{"formula": "(01-12) InF3 surface", "case": "reaction In* + 3 F* + 3 H2O(g) → In vacancy + In(OH)3(g) + 3 HF(g) at a top In atom (originally bonded to 6 F), surface unit cell of 1.17 nm²", "xc": "HSE06-D3(BJ)//r2SCAN+rVV10", "remark": "r2SCAN+rVV10 missed its lab check on which materials etch", "overall ΔE per removed atom [eV]": 5.66}
{"formula": "RuSi", "sg": "Pm-3m", "case": "I trapped at a vacancy of Ru, I next to 8 Si and 6 Ru, including the vacancy's formation, I taken from I2 gas, removed Ru referred to the pure element", "xc": "r²SCAN", "remark": "not checked against measurements", "heat of solution without zero-point correction [eV]": 9.61, "heat of solution with zero-point correction [eV]": 9.63}
{"formula": "cleavage by aqueous H3PO4 of the Si–N bond of SiF2-NH in cyclic SiF2NH(SiH2NH), a cluster model for silicon nitride", "case": "plus 3 explicit H2O, etchant conc. 1 M, proceeding associatively", "xc": "ωB97M-V/SMD//B3LYP-D4", "remark": "this method missed its lab check", "electronic energy of the fourth transition state relative to the separated reactants (Si-O forms) [kJ/mol]": -105.3, "ΔEel for separated reactants → Int4 (adduct) [kJ mol⁻¹]": -180.2, "electronic energy ΔE of transition state 5 (Si–N scission) with respect to the free reactants [kJ mol⁻¹]": -159.8, "product complex (PC) electronic energy relative to infinitely separated reactants [kJ mol⁻¹]": -168.5}
{"formula": "gallium(III) nitride", "case": "scandium–vacancy complex (Sc_Ga–V_Ga), charge -2, spin 1/2, about C1 symmetry, nucleus: N with 4 Ga at 1.95 to 1.96 Å, 2.97 Å from the atom with the most spin, the lower in isotropic coupling's size of 2 such", "xc": "DD-PBE0 on HSE06 geometries", "a_iso(¹⁴N) [MHz]": 4.43, "¹⁴N anisotropic hyperfine constant b (A∥ = a + 2b) [MHz]": 2.19, "¹⁴N nuclear quadrupole coupling constant [MHz]": 0.04, "net spin within the atom's Voronoi cell [electrons]": 0.038}
{"formula": "F-terminated m-HfO2(-111) (18.3 F nm⁻²)", "case": "surface Hf atom (bonded to 3 O and 4 F, and to C of the adsorbate; 2.2 Å below the adsorbate-free surface's top heavy atom) beside intact adsorbed AlMe3, coverage = 0.76/nm2", "xc": "PBEsol ΔSCF on r2SCAN+rVV10 geometries", "remark": "its lab check passed, but had no case like this; the surface is metastable, as it has a lower form; partly dissociated, with a bond stretched by over 18%; at best metastable, as a reacted form is lower; a bond of the surface opens; less sure, as electrons probably drifted into a level that the hole pulls down; less sure for a transition metal in a compound", "EB(Hf 4f7/2) − EB(substrate Hf 4f7/2) [eV]": 0.56}
{"formula": "[Ir(C2O4)(H2O)4]⁺ in aqueous solution", "case": "octahedral, singlet, ligand bound by 2 carboxyl O; ligand, in any protonation state: oxalate", "xc": "B3LYP-D4/C-PCM with no outer waters", "internuclear distance between the most positively charged H and the O bonded to it [Å]": 0.974, "ZPE [kJ mol⁻¹]": 342.6, "co-ordination number of the iridium centre": 6}
{"formula": "amorphous 1:4:1 indium-gallium-zinc oxide", "case": "Zn atom (bonded to 4 O; 2.87 Å from the defect) at an O vacancy (charge +2; the missing O was bonded to 2 Ga and 2 Zn; nearest metals Ga at 2.0 Å, Zn at 2.4 Å, Ga at 2.8 Å, Zn at 2.9 Å and Zn at 3.3 Å)", "xc": "r²SCAN", "remark": "not checked against measurements; a learned potential made the glass; without the cell's charged background, about 0.2 eV higher per unit of positive charge; with the core hole its sign may differ", "initial-state Zn 1s core-level shift (CLS) from the mean Zn binding energy in the defect-free film [eV]": -0.05, "initial-state ΔBE(Zn 1s) vs. the same atom without the defect [eV]": -0.27}
{"formula": "amorphous SiO2 with 4.1 OH per nm²", "case": "band of the Si-O stretch of OH bonded to Si (mixed with the antisymmetric Si-O stretch of O bonded to two Si; the lower in wavenumber of 2 such; one mode per cell) at the reacting site after the step O-H* + O-Si(nPr)Cl2* → (O)2Si(nPr)Cl* + HCl (earlier: Si(nPr)Cl3 binds at O-H and loses Cl as HCl), 1.5 nm² cell", "xc": "GGA-PBEsol", "remark": "such values missed their lab check in r2SCAN+rVV10; one small patch, and a learned potential made the glass; the product may have lower forms", "harmonic frequency [1/cm]": 964}
{"formula": "C diffusion along the (21-31) twin boundary in hcp Ru", "xc": "RPBE", "remark": "the same calculation in r2SCAN missed its lab check", "ΔE_sub of C relative to the most stable C state there [eV]": 1.25, "energy penalty for interstitial occupancy by C relative to its most stable state there [eV]": 0.00}
{"formula": "atomic I adsorbed on Si-terminated NiSi2(111) precovered with 7.8 Cl per nm²", "case": "1.15 nm² cell", "xc": "RPBE//rev-vdW-DF2", "remark": "the same calculation in rev-vdW-DF2 missed its lab check on clean surfaces; the surface itself rearranges; the layer rearranges into a higher form than its reference, and a lower one may exist", "adsorption energy E_ads (negative = bound) [eV]": 0.05, "adsorption energy penalty vs. the clean surface (positive = weaker binding) [eV]": 2.12}
{"formula": "amorphous Ga-Zn-O with Ga:Zn = 2:1", "case": "O atom (bonded to 3 Ga at 1.84 to 1.86 Å), defect-free quenched configuration #3", "xc": "LAK on r2SCAN geometries", "remark": "such values missed their lab check; a learned potential made the glass", "¹⁷O C_Q [MHz]": 5.33}
{"formula": "one In atom on free-standing pristine monolayer 1H-MoS2, at 4% biaxial tension", "xc": "r2SCAN+rVV10", "remark": "not checked against measurements", "through-sheet diffusion barrier from where the atom lands [eV]": 4.56}
{"formula": "gas-phase ligand exchange Cu(dmap)2 + SiH2Cl2 → CuH(dmap) + SiHCl2OCH(CH2N(CH3)2)(CH3)", "case": "dmap: 1-dimethylamino-2-propoxide", "xc": "transition-state theory with Eckart tunneling on PW6B95-D3(BJ)//ωB97X-D3(BJ)", "remark": "not checked against measurements; overstated, as the saddle lies below the reactants", "log₁₀[k∞(100 °C)/(cm³ molec⁻¹ s⁻¹)]": -10.7, "log₁₀[k∞(200 °C)/(cm³ molec⁻¹ s⁻¹)]": -11.6, "log₁₀[k∞(300 °C)/(cm³ molec⁻¹ s⁻¹)]": -12.5, "log₁₀[k∞(400 °C)/(cm³ molec⁻¹ s⁻¹)]": -13.1}
{"formula": "gas-phase dissociative ionization e⁻ + TaCl3(OiPr)2 → TaCl2(OiPr)2 + Cl⁺ + 2 e⁻", "xc": "B2GP-PLYP-D3(BJ)//ωB97X-D3(BJ)", "remark": "not checked against measurements", "thermodynamic threshold energy at 0 K [eV]": 17.22}
{"formula": "amorphous 5:1:6 indium-gallium-zinc oxide", "case": "O atom (bonded to 1 In, 1 Ga and 2 Zn; 2.59 Å from the defect) at an O vacancy with one H 3.2 Å away (charge -1; as H on metal; the missing O was bonded to 1 In, 1 Ga and 1 Zn; the metals nearest to the vacant site are In at 1.7 Å, In at 2.0 Å, In at 2.3 Å, Zn at 2.3 Å and Zn at 3.7 Å)", "xc": "HSE06 on r2SCAN geometries", "remark": "such values missed their lab check; a learned potential made the glass; the structure isn't a minimum in HSE06; metals trap two of the electrons, and in HSE06 such forms are almost never as stable as charge +1; the sign means little, as η is near 1", "¹⁷O C_Q [MHz]": 2.58}
{"formula": "tetragonal BTO", "case": "silicon substituting for oxygen, substitutional site 1b, coordination number 2 with Ti ligands, mean bond length at the site 2.05 Å", "xc": "r2SCAN with HSE06 band edges", "remark": "the perfect host is probably unstable at 0 K; a charge may not be stable; an unsure finite-size correction; the host's gap is unsure", "E(+6/+4) - E_VBM [eV]": 2.78, "E_CBM - E(+6/+4) [eV]": 0.52}
{"formula": "reaction Ni(iPr-amd)2* → Ni(CH3CH(CH3)NC(CH3)NC(CH3)CH3)(iPr-amd)* + H* on Al/Ni-terminated NiAl(110) precovered with 21.9 Ni per nm²", "case": "1.64 nm² cell, iPr-amd: N,N'-diisopropylacetamidinate", "xc": "harmonic transition-state theory on r2SCAN+rVV10//rev-vdW-DF2", "remark": "the same calculation in rev-vdW-DF2 missed its lab check on clean surfaces' barriers; may include the slab's own magnetism; the program warned about an electronic state; may be too fast, as any rise to the separated fragments isn't counted", "log10 of the forward rate coefficient in s⁻¹ at 200 °C": 0.7, "log10 of the forward rate coefficient in s⁻¹ at 300 °C": 2.8, "log10 of the forward rate coefficient in s⁻¹ at 400 °C": 4.3}
{"formula": "amorphous In-Ga-Zn oxide (In:Ga:Zn = 2:1:2)", "case": "Zn atom (bonded to 4 O and 1 H; to 4 O without the defect; 1.83 Å from the defect) at interstitial H (charge -1; as H on metal; nearest metals Zn at 1.7 Å, Zn at 1.8 Å, In at 3.0 Å, Ga at 3.0 Å and In at 3.2 Å)", "xc": "HSE06 on r2SCAN geometries", "remark": "such values missed their lab check; a learned potential made the glass; usually not the lowest form at this charge", "nuclear quadrupole coupling constant C_Q of ⁶⁷Zn [MHz]": -19.6}
{"formula": "the product complex of the gas-phase ligand exchange Ni(acac)2 + SiCl4 → Ni(acac)Cl + SiCl3OC(CH3)(CHC(CH3)(O))", "case": "triplet; acac: acetylacetonate", "xc": "ωB97X-D3(BJ)", "remark": "a ground state's spin is unsure", "S_rel (298 K, 1 bar, separated reactants as zero) [J/(mol K)]": -177.8}
{"formula": "molybdenum monocarbide", "sg": "No. 187", "case": "silicon diffusion via vacancies, substitutional on the Mo site, paired with V_Mo", "xc": "r²SCAN", "Bader charge of Si in the lowest-energy configuration [e]": 2.71, "local magnetic moment on Si in the most stable configuration [μ_B]": 0, "relaxation volume in the lowest-energy state [Å3]": 0.1, "shortest Si–C interatomic distance in the most stable configuration [Å]": 1.79}
{"formula": "gaseous Se(tBu)Cl", "case": "name: (tert-butyl)chloroselenium", "xc": "binary-encounter-Bethe (BEB) theory on Hartree-Fock orbitals with an ωB97M-V threshold", "remark": "this method missed its lab check", "total electron-impact ionization cross section at the peak [Å²]": 17.6}
{"formula": "a free-standing (101) film of 6 cation layers cut from tetragonal (P42/nmc) Hf0.5Zr0.5O2", "case": "indexed on a 3.6 × 3.6 × 5.2 Å cell, Hf and Zr in alternate planes, bare, doped with 2 Nd for Hf and 1 O vacancy per 45 Å² cell, dopants in the middle layers", "xc": "PBEsol on r2SCAN+rVV10 geometries", "remark": "not checked against measurements; includes the doped film's leaving its phase", "Nd solution energy with hexagonal Nd2O3 as source and monoclinic HfO2 as sink [eV per Nd]": -0.525, "unsigned change in vacuum-level step relative to the undoped film [eV]": 0.38}
{"formula": "tetragonal (P42/nmc) HfO2 with Y on 6.25% of the cation sites and P on 6.25% of the cation sites", "case": "stress-free, one quasi-random Hf28Y2P2O64 cell", "xc": "HSE", "remark": "not checked against measurements; the tetragonal cell is distorted, and is tetragonal only on average", "ε∞ (mean)": 4.27}
{"formula": "non-crystalline In2O3", "case": "In atom (with a share of the trapped electrons; neighbours O at 2.14, 2.22, 2.22 and 2.29 Å; nearest metal In at 3.04 Å; 1.91 Å from the defect) at an O vacancy (charge 0; the missing O was bonded to 4 In; nearest metals In at 1.9 Å, In at 2.0 Å, In at 2.4 Å, In at 2.5 Å and In at 3.6 Å)", "xc": "HSE06 on r2SCAN geometries", "remark": "such values missed their lab check, which had only other elements; a learned potential made the glass; it may ionize in a larger cell", "C_Q(¹¹⁵In) [MHz]": -274, "ηQ": 0.61}
{"formula": "β-gallium(III) oxide", "case": "titanium substituting for gallium, Ga site type: 6 × O at mean 2.00 Å, spin polarization 0 μB at q = +1 and 1 μB at q = 0", "xc": "r²SCAN", "remark": "the host also self-traps holes; such energies were too low in their lab check", "vertical emission energy for radiative capture of a hole by the defect in charge state 0 [eV]": 2.03}
{"formula": "gas-phase dissociative ionization e⁻ + Ti(OMe)3(OSiMe3) → Ti(OMe)3⁺ + OSiMe3 + 2 e⁻", "xc": "PBE0-D3(BJ)//ωB97X-D3(BJ)", "remark": "not checked against measurements", "thermodynamic threshold energy at 0 K [eV]": 11.30}
{"formula": "SH/H-terminated Ge(100)-(2×1) (one of each per dimer, all SH on the same side of the dimer row)", "case": "gain peak (mostly the antisymmetric N-C stretch of CH3 bonded to N) in the infrared difference spectrum (after less before, reacting groups only, field normal to the surface, 20 cm-1 line width) of the step S-H* + Hf(NMe2)4 → S-Hf(NMe2)3* + HNMe2, 1.3 nm² supercell", "xc": "r2SCAN+rVV10", "remark": "not checked against measurements; the product may have lower forms", "IR intensity gained per cell (single-line equivalent at equal height) [km/mol]": 25}
{"formula": "HCHO(ads) → HCO(ads) + H(ads) on acetylacetonate-covered Mo(110) (2.3 ligands/nm²)", "case": "1.75 nm² cell, acac: acetylacetonate", "xc": "optB88-vdW//rev-vdW-DF2", "remark": "the same calculation in rev-vdW-DF2 missed its lab check on clean surfaces' barriers; the layer rearranges into a higher form than its reference, and a lower one may exist; the layer has a lower arrangement that the search missed", "activation energy of the reverse reaction from the separately adsorbed products [eV]": 0.70}
{"formula": "Al1 Os1", "sg": "No. 221", "case": "zirconium diffusion via vacancies, starting from Zr_Os + V_Os, lowest-energy pair with Zr moved to the Al site", "xc": "RPBE on r2SCAN geometries", "remark": "not checked against measurements; the host rearranges differently round the pair and the lone vacancy", "impurity–vacancy binding energy (positive if attractive) [eV]": 0.45}
{"formula": "zinc-blende GeSi", "sg": "F-43m", "case": "interstitial Li, ordered model, charge +1", "xc": "HSE06 (partly with r2SCAN force constants) + T-matrix", "remark": "not checked against measurements; the real, disordered material conducts heat much less well", "lowest resonant phonon-scattering frequency, sharp or broad, from the scattering phase shifts [THz]": 4.9}
{"formula": "iridium monosilicide", "sg": "No. 62", "case": "palladium diffusion via vacancies, Ir-substitutional, in a pair with V_Ir, axes chosen so that c > a > b", "xc": "RPBE on r2SCAN geometries", "remark": "not checked against measurements; an upper bound; activation energies built on it missed their lab check", "migration energy along [010] [eV]": 2.77, "upper limit of the migration energy within the (100) plane [eV]": 2.96, "upper bound on the 3D migration barrier [eV]": 2.96, "highest saddle-point energy for solute jumps, relative to the most stable solute–vacancy pair [eV]": 2.75}
{"formula": "O vacancy near the interface of orthorhombic Hf0.5Zr0.5O2(100) on amorphous Al2O3", "case": "interface 2, depth 1.0 Å into a-Al2O3, CN(Al) = 2, CN(Zr) = 1", "xc": "TASK", "remark": "one site in one model; a lower structure may be missing; the same calculation in HSE06 missed its lab check", "ε(+2/+1) above the valence band of orthorhombic-phase Hf0.5Zr0.5O2 [eV]": 2.96}